First-principles data

low-density non-crystalline InGaZnO4 (mass density 5.24 g/cm³), O atom (bonded to 1 Ga and 2 Zn; 3.47 Å from the defect) at an O vacancy (charge 0; the missing O was bonded to 1 In, 2 Ga and 1 Zn; nearest metals Zn at 1.7 Å, Ga at 1.8 Å, Ga at 1.9 Å, In at 2.5 Å and Zn at 3.7 Å); LAK on r2SCAN geometries (remark: such values missed their lab check; a learned potential made the glass); C_Q(¹⁷O) 3.63 MHz
amorphous mixed oxide of indium, gallium and zinc in the atomic proportions 5:1:6, O atom (bonded to 4 In; 3.18 Å from the defect) at an O vacancy (charge +2; the missing O was bonded to 2 In and 2 Zn; nearest metals In at 2.5 Å, Zn at 2.6 Å, Zn at 2.6 Å, Zn at 2.6 Å and In at 2.7 Å); LAK on r2SCAN geometries (remark: such values missed their lab check; a learned potential made the glass); C_Q(¹⁷O) 3.49 MHz
amorphous mixed oxide of indium, gallium and zinc in the atomic proportions 2:1:1, O atom (bonded to 2 In and 1 Ga; 2.94 Å from the defect) at an O vacancy holding one H (charge +1; as H on metal; the missing O was bonded to 4 In; nearest metals In at 2.0 Å, In at 2.3 Å, In at 2.5 Å, In at 2.7 Å and In at 3.6 Å); LAK on r2SCAN geometries (remark: such values missed their lab check; a learned potential made the glass); C_Q(¹⁷O) 5.50 MHz